First-principles data

We ran BLYP on YBiO3 (space group P3m1) (m/n superlattice, m = 1, n = 1) and found that its effective mass of electrons is 0.46 m_0.
We ran LDA on cubic perovskite yttrium orthoaluminate and found that its effective mass of electrons is 0.44 m_0.
When Cs2Pb2AsP (space group R3m) (m/n superlattice, m = 1, n = 1) is calculated with TASK, the effective mass of electrons is 0.28 m_0.
We ran rev-vdW-DF2 on tin monoxide (space group Pmn21) and found that its effective mass of electrons is 0.34 m_0.
When PbSnSSe (space group Cm) is calculated with optB88-vdW, the effective mass of electrons is 0.23 m_0.
When HfZrRu2N4 (space group P2/m) is calculated with r2SCAN, the effective mass of electrons is 0.21 m_0.
When monoclinic fergusonite lutetium niobate is calculated with r2SCAN, the effective mass of electrons is 1.78 m_0.
We ran PBEsol on CsRbCu2SSe (space group Amm2) (m/n superlattice, m = 1, n = 1) and found that its effective mass of electrons is 0.36 m_0.
We ran PBEsol on LaYTa2O8 (space group P2/c) (m/n superlattice, m = 2, n = 2) and found that its effective mass of electrons is 1.80 m_0.
When Cu2AlGaO4 (space group P2/m) (m/n superlattice, m = 1, n = 1) is calculated with PBEsol, the effective mass of electrons is 0.57 m_0.
We ran LDA on KAgBr2 (space group Pmmm) (m/n superlattice, m = 3, n = 3) and found that its effective mass of electrons is 0.28 m_0.
We ran SCAN+rVV10 on CsZnP (space group P63/mmc) and found that its effective mass of electrons is 0.36 m_0.
We ran PBEsol on Sr3Ca3SeTeS4 (space group C2) (m/n superlattice, m = 2, n = 2) (remark: doubtful) and found that its effective mass of electrons is 0.39 m_0.
When Li2GeSe3 (space group Cc) is calculated with r2SCAN (remark: doubtful), the effective mass of electrons is 1.03 m_0.
When PNBrCl (space group Cm) (m/n superlattice, m = 2, n = 2) is calculated with r²SCAN+D3(BJ), the effective mass of electrons is 2.06 m_0.
When chalcopyrite MgSiSb2 is calculated with PBEsol (remark: doubtful), the effective mass of electrons is 0.37 m_0.